Calculated properties

[transition-state theory on optB88-vdW//r2SCAN+rVV10] methylated amorphous SiO2 with 2.8 Si-CH3/nm² and 1.4 OH/nm² (model of SiOCH), reaction O-H* + Ru(EtCp)2 → O-Ru(EtCp)* + EtCpH (Ru(EtCp)2 = bis(ethylcyclopentadienyl)ruthenium) at a full inhibitor layer of hexamethyldisilazane (bound by SiMe3(NHSiMe3) + H* → SiC3H9* + SiC3H11N; 0.7 per nm²), supercell area 1.45 nm², p_gas = 10 Pa (remark: not checked against measurements; one patch of a glass that a learned potential made; the slab may have a lower form; with estimated vibrations): Arrhenius activation energy of the reaction from the adsorbed state at 250 °C = 2.14 eV, log10 of the rate constant from the adsorbed state in s⁻¹ at 250 °C = -7.4, common logarithm of the rate coefficient for the reverse process (per second) at 250 °C = 6.9, Ea,des of the gaseous product at 250 °C (Arrhenius) = 1.59 eV, log10 k_des (k_des in s⁻¹) for the gaseous product at 250 °C = 3.9, log10 of the reactive sticking probability at 250 °C = -20.4
[transition-state theory on HSE06-D3(BJ)//r2SCAN+rVV10] amorphous HfO2 with 6.7×10¹⁴ OH/cm², reaction O-H* + Hf(NMe2)4 → O-Hf(NMe2)3* + HNMe2 (Hf(NMe2)4 = tetrakis(dimethylamido)hafnium) at a full inhibitor layer of (diethylamino)trimethylsilane (bound by SiMe3(NEt2) + H* → SiC3H9* + C4H11N; 2.5 per nm²), supercell area 1.19 nm², p_gas = 10 Pa (remark: not checked against measurements; one patch of a glass that a learned potential made; the top may be a constrained point on the way into the layer; with estimated vibrations): Arrhenius activation energy of the reaction from the adsorbed state at 250 °C = 1.61 eV, log10 of the rate constant from the adsorbed state in s⁻¹ at 250 °C = -5.6, log10 of the reactive sticking probability at 250 °C = -16.1
[transition-state theory on r2SCAN+rVV10] amorphous Si3N4 with 4.3 NH2 and 4.3 NH per nm², reaction [C2H3O2]* + Ru(cymene)(chd) → [C2H3O2]Ru(cymene)* + chd (Ru(cymene)(chd) = (1,3-cyclohexadiene)(p-cymene)ruthenium) at a full inhibitor layer of acetic acid (bound by AcOH + NH2* → C2H3O2* + NH3; 4.3 per nm²), 1.16 nm² cell, gas at 10 Pa (remark: not checked against measurements; from a constrained structure, not a true saddle; its edge-sharing tetrahedra may be unusually reactive; one patch of a glass that a learned potential made; the slab has a lower form; the true top may be higher; with estimated vibrations): Arrhenius activation energy of the reaction from the adsorbed state at 250 °C = 3.49 eV, log10 of the first-order pre-exponential factor for reaction of the adsorbed species in s⁻¹ at 250 °C = 14.2, log10 of the rate constant from the adsorbed state in s⁻¹ at 250 °C = -19.4, log10 of the reactive sticking probability at 250 °C = -30.3
[transition-state theory on rev-vdW-DF2//r2SCAN+rVV10] amorphous Al2O3 with 7.2×10¹⁴ OH/cm², reaction O-H* + HfCp(OMe)3 → O-Hf(C5H5)(OMe)2* + MeOH (HfCp(OMe)3 = (cyclopentadienyl)trimethoxohafnium), supercell area 1.11 nm², p_gas = 10 Pa (remark: this method missed its lab check on sticking probabilities; a lower path may exist; one patch of a glass that a learned potential made; the slab has a lower form): Arrhenius activation energy of the reaction from the adsorbed state at 250 °C = 0.08 eV, log10 of the rate constant from the adsorbed state in s⁻¹ at 250 °C = 10.9, common logarithm of the rate coefficient for the reverse process (per second) at 250 °C = 11.8, log10 of the reactive sticking probability at 250 °C = 0.0
[transition-state theory on rev-vdW-DF2//r2SCAN+rVV10] clean (0001) surface of ruthenium, reaction C6H17N2Si* + H2O → SiMe2(NMe2)2 + OH* at a full inhibitor layer of bis(dimethylamino)dimethylsilane (bound by SiMe2(NMe2)2 → SiC6H17N2* + ½ H2; 1.9 per nm²), supercell area 1.57 nm², p_gas = 10 Pa (remark: r2SCAN+rVV10 missed its lab check on layers' densities and losses; the reference surface relaxed to a lower form): Arrhenius activation energy of the reaction from the adsorbed state at 250 °C = 0.69 eV, log10 of the rate constant from the adsorbed state in s⁻¹ at 250 °C = 4.9, common logarithm of the rate coefficient for the reverse process (per second) at 250 °C = 6.8, log10 of the reactive sticking probability at 250 °C = -7.7
[transition-state theory on optB88-vdW//r2SCAN+rVV10] bare TiN(100), reaction MoCl5 → MoCl4* + Cl* at a full inhibitor layer of pivalic acid (bound by tBuCOOH → C5H9O2* + ½ H2; 3.9 per nm²), 1.78 nm² cell, gas at 10 Pa (remark: not checked against measurements; an unconfirmed saddle; each molecule is taken to wait as the bound ion; the adsorbed precursor is ionized, so this holds only at about one per cell; the reference layer relaxed to a lower form; with estimated vibrations): Arrhenius activation energy of the reaction from the adsorbed state at 400 °C = 1.72 eV, log10 of the rate constant from the adsorbed state in s⁻¹ at 400 °C = -2.1, log10 of the site-normalised forward rate (s⁻¹) at 400 °C, reverse step neglected = -5.0
[transition-state theory on rev-vdW-DF2//r2SCAN+rVV10] bare W(110), reaction HfCp(NMe2)3 → C11H22HfN3* + H* (by C-H scission; HfCp(NMe2)3 = (cyclopentadienyl)tris(dimethylamido)hafnium) at a full inhibitor layer of pyridine (bound by pyridine → C5H4N* + ½ H2; 4.7 per nm²), 1.48 nm² cell, gas at 10 Pa (remark: not checked against measurements; with estimated vibrations): Arrhenius activation energy of the reaction from the adsorbed state at 250 °C = 2.85 eV, log10 of the rate constant from the adsorbed state in s⁻¹ at 250 °C = -19.3, log10 of the reactive sticking probability at 250 °C = -33.7
[transition-state theory on optB88-vdW//r2SCAN+rVV10] clean (110) surface of molybdenum, reaction Mo(PhEt)2 → C16H19Mo* + H* (by C-H scission; Mo(PhEt)2 = bis(ethylbenzene)molybdenum) at a full inhibitor layer of butanethiol (bound by BuSH → C4H9S* + ½ H2; 5.9 per nm²), supercell area 1.54 nm², p_gas = 10 Pa (remark: not checked against measurements; from a constrained structure, not a true saddle; the inhibitors move aside, over an unknown barrier; with estimated vibrations): Arrhenius activation energy of the reaction from the adsorbed state at 250 °C = 4.41 eV, log10 of the rate constant from the adsorbed state in s⁻¹ at 250 °C = -30.0
[transition-state theory on optB88-vdW//r2SCAN+rVV10] clean (111) surface of copper, reaction HfCl4 → HfCl3* + Cl* at a full inhibitor layer of ethanol (bound by EtOH → C2H5O* + ½ H2; 4.7 per nm²), supercell area 1.48 nm², p_gas = 10 Pa (remark: not checked against measurements; from a constrained structure, not a true saddle; includes a rearrangement of the surface; the inhibitors move aside, over an unknown barrier; the top may be a constrained point on the way into the layer; with estimated vibrations): Arrhenius activation energy of the reaction from the adsorbed state at 250 °C = 0.51 eV, log10 of the rate constant from the adsorbed state in s⁻¹ at 250 °C = 9.1, common logarithm of the rate coefficient for the reverse process (per second) at 250 °C = -11.4, log10 of the reactive sticking probability at 250 °C = -3.9